{"formula": "β-Si3N4 (0001) surface with NH2 and NH densities of 6.0 and 6.0 nm⁻², respectively", "case": "reaction N-H* + ZrCl4 → N-ZrCl3* + HCl (first ligand exchange), 1.50 nm² cell", "xc": "r2SCAN+rVV10", "remark": "not checked against measurements", "reaction energy after desorption of the gaseous product, relative to the separated reactants [eV]": -0.22, "ΔE_rxn from the separated reactants to the separated products, at the most favourable site found [eV]": -0.76, "reaction energy from separated reactants to adsorbed products, before desorption [eV]": -0.66, "energy needed to release the adsorbed product into the gas phase [eV]": 0.45}
{"formula": "InF2(H2O)–OIn(OH)2(H2O) + H2O (aqueous In–O cleavage, In2O3 cluster model)", "case": "3 further explicit waters, in pure water, hydrolysis", "xc": "ωB97M-V/C-PCM//B3LYP-D4", "remark": "this method missed its lab check; includes the metal's uptake of water; the metal may hold too few waters; forms with a further bridge, which can be much lower, were left out", "Gibbs free energy of association of the separated reactants into the reactant complex at 25 °C [kJ/mol]": -78.4, "free energy barrier to In–O bond breaking measured from the isolated reactants at 25 °C [kJ/mol]": -20.1, "ΔG of the product complex vs. separated reactants (25 °C) [kJ/mol]": -52.1}
{"formula": "the transition state in the aqueous cleavage of the Hf-N bond of Hf(OH)3-NH2 (a cluster model of the oxidised surface of a nitride of Hf) by water", "case": "3 further explicit waters, in pure water, hydrolysis; at this point: Hf-N breaks", "xc": "B3LYP-D4/C-PCM", "d(Hf–N) for the bond to the leaving group [Å]": 3.270, "magnitude of the imaginary vibrational frequency [cm-1]": 135}
{"formula": "a-In–Ga–Zn–O with cation ratio In:Ga:Zn = 2:2:1", "case": "O atom (bonded to 3 Ga; 2.38 Å from the defect) at interstitial H (charge -1; as H on metal; nearest metals Ga at 1.7 Å, Zn at 1.8 Å, Zn at 2.7 Å, Ga at 3.0 Å and Ga at 3.1 Å)", "xc": "HSE06 on r2SCAN geometries", "remark": "such values missed their lab check; a learned potential made the glass; usually not the lowest form at this charge", "¹⁷O NMR quadrupolar coupling parameter C_Q [MHz]": 4.77}
{"formula": "reaction CH2NH2* → CHNH2* + H* on Si-terminated ZrSi2(021) (axes c < a < b)", "xc": "optB88-vdW//rev-vdW-DF2", "remark": "not checked against measurements", "ΔE of reaction with adsorbates at infinite separation [eV]": 0.30}
{"formula": "NHNH adsorbed on the Mo/N-terminated (001) surface of β-Mo2N", "xc": "detailed balance with unit sticking on optB88-vdW//rev-vdW-DF2", "remark": "the same calculation in rev-vdW-DF2 missed its lab check on binding energies", "log10 of the rate constant for desorption in s⁻¹ at 200 °C": -19.6, "log10 of the rate constant for desorption in s⁻¹ at 300 °C": -13.2, "log10 of the rate constant for desorption in s⁻¹ at 400 °C": -8.6}
{"formula": "hydroxylated α-Al2O3(0001), with 15.3 bridging OH per nm²", "case": "C atom (in C13H17HfO; bonded to 3 H and C; C-C 1.49 Å) of the adsorbed product of the step O-H* + Hf(MeCp)2Me(OMe) → O-Hf(MeCp)2(OMe)* + CH4, coverage 0.73 per nm²", "xc": "HSE06 ΔSCF on r2SCAN+rVV10 geometries", "remark": "not checked against measurements; the product may have lower forms", "core-level C 1s binding-energy shift (relative to C bonded to 3 H and C in gaseous Hf(MeCp)2Me(OMe)) [eV]": -1.93}
{"formula": "an extra O atom in amorphous Ru72B28", "case": "in one cell, at the highest saddle of the easiest endless path, with nearby atoms Ru 1.94, Ru 1.95, Ru 2.00, Ru 2.46 Å away, without zero-point energy", "xc": "PBEsol on rescaled r2SCAN geometries", "remark": "not checked against measurements; for H in metallic glasses such barriers are mostly above the measured ones; a learned potential made the glass", "per-atom activation energy of the permeation coefficient with spin-triplet O2 gas as the reference [eV]": 1.03, "Ea for diffusion [eV]": 1.53}
{"formula": "adlayer of CH3C on Si-terminated PtSi(011) (axes b < a < c)", "case": "1.58 nm² cell", "xc": "rev-vdW-DF2", "remark": "not checked against measurements; the surface itself rearranges; at best metastable in rev-vdW-DF2; lies above a mixture of thinner and denser layers in rev-vdW-DF2; may be far too high, as forms that rebuild the surface were set aside", "mean energy of formation per adsorbate from CH4(g) and H2(g) at 6.3 per nm² [eV]": 2.50}
{"formula": "interstitial B at the Σ11 (113)[1-10] symmetric tilt grain boundary in L12 Al3Sc", "case": "most stable interstitial site, one solute atom per 1.11 nm²", "xc": "r2SCAN meta-GGA", "remark": "not checked against measurements", "energy of the segregated solute minus that of the solute at an interstitial site in bulk Al3Sc [eV]": -1.52}
{"formula": "gas-phase dissociative ionization e⁻ + SiF3(Me-amd) → SiF3⁺ + Me-amd + 2 e⁻", "case": "Me-amd: N,N'-dimethylacetamidinato", "xc": "ωB97M-V//ωB97X-D3(BJ)", "remark": "not checked against measurements", "0 K thermochemical threshold energy [eV]": 13.80}
{"formula": "gas-phase ion-pair formation e⁻ + Al(allyl) → Al⁺ + allyl⁻ + e⁻", "xc": "B2GP-PLYP-D3(BJ)//ωB97X-D3(BJ)", "remark": "not checked against measurements", "0 K thermochemical threshold energy [eV]": 8.04}
{"formula": "B + Os system (two neutral atoms in free space)", "case": "lowest electronic state found, relative to the separate atoms", "xc": "scalar-relativistic PBE0", "remark": "not checked against measurements", "interatomic potential at 0.5 Å [eV]": 588.8, "interatomic potential at 0.6 Å [eV]": 328.2}
{"formula": "a-In–Ga–Zn–O with cation ratio In:Ga:Zn = 10:1:1", "case": "O atom (bonded to 2 In, 1 Ga and 1 Zn; 3.00 Å from the defect) at interstitial H (charge -1; as H on metal; nearest metals Zn at 1.8 Å, In at 2.0 Å, In at 2.1 Å, Zn at 3.2 Å and In at 3.3 Å)", "xc": "r2SCAN meta-GGA", "remark": "such values missed their lab check; a learned potential made the glass; usually not the lowest form at this charge; the sign means little, as η is near 1", "¹⁷O NMR quadrupolar coupling parameter C_Q [MHz]": 2.63, "EFG asymmetry parameter η": 0.98}
{"formula": "a-In–Ga–Zn–O with cation ratio In:Ga:Zn = 1:3:2", "case": "O atom (neighbours Ga at 1.82 Å (which has 4 O), Zn at 1.96 Å (5 O), Ga at 2.01 Å (5 O), Zn at 2.28 Å (4 O); 3.37 Å from the defect) at interstitial H (charge -1; as H on metal; nearest metals In at 1.8 Å, Zn at 2.2 Å, Zn at 2.9 Å, Zn at 2.9 Å and Ga at 3.1 Å)", "xc": "LAK ΔSCF on r2SCAN geometries", "remark": "not checked against measurements; a learned potential made the glass; usually not the lowest form at this charge; includes a lasting rearrangement of the glass; without the cell's charged background, about 0.2 eV higher per unit of positive charge", "O 1s core-level binding energy shift relative to the O average in the defect-free film [eV]": 0.31}
{"formula": "third transition state in the aqueous cleavage of the Si-Ge bond of Si(OSiH3)2(GeH3)-GeH3 (a cluster model of SiGe under its native oxide) by OH⁻", "case": "3 further explicit waters, etchant at 1 mol/L, associative path; at this point: H transfer", "xc": "B3LYP-D4/C-PCM", "d(Si–Ge) for the bond to the leaving group [Å]": 4.051, "magnitude of the imaginary vibrational frequency [cm-1]": 1320}